Simulation summary

With r²SCAN-D4//PBE0-D3(BJ), we obtain for the gas-phase reaction Ta(nBu)Cl4 → TaHCl4 + C4H8 (C4H8: 1-butene) (remark: not checked against measurements; the saddle lies below the separated products) an activation enthalpy at 298 K (one step) of 89.4 kJ/mol.
Calculations on the gas-phase abstraction Rh(C2H4)2(acac) + H → Rh(CH3C(O)CHC(CH2)O)(C2H4)2 + H2 (acac: acetylacetonate) with PW6B95-D3(BJ)//ωB97X-D3(BJ) (remark: the same calculation in ωB97M-V missed its lab check on activation energies) yield an activation enthalpy at 298 K (from separated reactants, doublet path) of 18.8 kJ/mol.
Calculations on the gas-phase reaction BCl3 + NH3 → BCl2(NH2) + HCl with r²SCAN-D4//PBE0-D3(BJ) (remark: not checked against measurements; the barrier from the reactants' complex may be much higher) yield an activation enthalpy at 298 K (one step, from separated reactants) of 4.5 kJ/mol.
With CCSD(T)//PBE0-D3(BJ), we obtain for the gas-phase reaction Rh(MeCp)(cod) + H2 → RhH(cod) + MeCpH (cod: 1,5-cyclooctadiene) (remark: not checked against measurements; the saddle lies below the separated products; oxidative addition wasn't searched) an activation enthalpy at 298 K (one step, from separated reactants) of 167.9 kJ/mol.
Calculations on the exchange reaction MoCl5(g) + SiH2I2(g) → MoCl4I(g) + SiH2ClI(g) with PBE0-D3(BJ)//ωB97X-D3(BJ) (remark: not checked against measurements) yield an activation enthalpy at 298 K (from separated reactants, doublet path) of 48.2 kJ/mol.
Calculations on the gas-phase reaction Cu(acac)2 → Cu(acac)(CH3) + CH3C(O)CHCO (acac: acetylacetonate) with ωB97M(2)//PBE0-D3(BJ) (remark: the same calculation in ωB97M-V missed its lab check on main-group barriers; the saddle lies below the separated products; a bond opens before this saddle, over an unknown barrier) yield an activation enthalpy at 298 K (one step) of 217.1 kJ/mol.
Calculations on the gas-phase reaction Al(CH2CHCH2)Cl2 → Al(CH2CHCH)Cl + HCl with CCSD(T)//PBE0-D3(BJ) (remark: the same calculation in ωB97M-V missed its lab check on main-group barriers; the saddle lies below the separated products) yield an activation enthalpy at 298 K (one step) of 225.2 kJ/mol.
With ωB97M(2)//PBE0-D3(BJ), we obtain for the gas-phase reaction ZnMe(OiPr) → ZnMe(OH) + propene (remark: not checked against measurements) an activation enthalpy at 298 K (one step) of 255.3 kJ/mol.
With r²SCAN-D4//ωB97X-D3(BJ), we obtain for the gas-phase protolysis WCl6 + HI → WCl5I + HCl (remark: the same calculation in ωB97M-V missed its lab check on activation energies) an activation enthalpy at 298 K (from separated reactants, singlet path) of 129.1 kJ/mol.
With PBE0-D3(BJ)//ωB97X-D3(BJ), we obtain for the gas-phase reaction CoCp2 + SiH(NH2)3 → CoHCp + Si(NH2)3(cyclo[CHCHCHCHCH]) (second reactant: a molecular model of a hydride on nitride; surface modeled: silicon nitride) (remark: not checked against measurements; the saddle lies below the separated products; another of the model's groups binds in the highest saddle, which may lie too low) an activation enthalpy at 298 K (from separated reactants, doublet path) of 103.7 kJ/mol.
Calculations on the gas-phase reaction ZnH(OiPr) → Zn + iPrOH with ωB97M-V//PBE0-D3(BJ) (remark: not checked against measurements) yield an activation enthalpy at 298 K (one step) of 272.4 kJ/mol, a Gibbs energy of activation at 298 K and 1 bar (one step) of 268 kJ/mol, a Gibbs energy of activation at 500 K and 1 bar (one step) of 265 kJ/mol and a Gibbs energy of activation at 700 K and 1 bar (one step) of 262 kJ/mol.
Calculations on the gas-phase reaction SiF3(OiPr) → SiHF3 + Me2CO with ωB97M-V//PBE0-D3(BJ) (remark: not checked against measurements) yield an activation enthalpy at 298 K (one step) of 281.6 kJ/mol, a Gibbs energy of activation at 298 K and 1 bar (one step) of 286 kJ/mol, a Gibbs energy of activation at 500 K and 1 bar (one step) of 288 kJ/mol and a Gibbs energy of activation at 700 K and 1 bar (one step) of 290 kJ/mol.